Formula; Symmetry; Theory; Remark; Formation energy [eV/atom]
tetragonal CoCuIn₈Pd₂; I4/mmm, no. 139; PET-OMat-S (machine-learned potential); -; -0.19
BaBi2Al2O7; R32; r2SCAN meta-GGA; -; -2.43
MgTi; P4/nmm; DFT (PBEsol); -; 0.03
cubic AlPdTiZn; F4̄3m, no. 216; optB86b-vdW; doubtful: it includes the strain energy of another functional's geometry; -0.51
triclinic F₁₂NiTa₂; P1̄, no. 2; rVV10; -; -3.06
Sn2S3Se; Cm; r²SCAN+D3(BJ); -; -0.54
monoclinic SbSc₅Se₅; C2/m, no. 12; r2SCAN meta-GGA; -; -1.78
hexagonal GaPd₂Sr; P6₃/mmc, no. 194; DFT (PBEsol); -; -0.69